Ge on Zr's site next to Y on Zr's site in monoclinic ZrO2 (P21/c) (charge 0, spin 1/2, about C1 symmetry, nucleus: Zr with 7 O at 2.07 to 2.21 Å, 2.18 Å from the atom with the most spin) was studied in r²SCAN on HSE06 geometries (remark: a lower, rearranged state exists), where its ⁹¹Zr quadrupole coupling constant C_Q equals -26.5 MHz and its N↑ − N↓ in the atom's Voronoi cell equals -0.006 electrons.